Calculated properties

crystal, symmetry, theory, mean Bader charge (Yb) [e], mean Bader charge (Si) [e], mean Bader charge (O) [e], mean Bader charge (N) [e]
YbSi2O2N2, No. 1, DFT (r2SCAN), 1.65, 3.23, -1.63, -2.43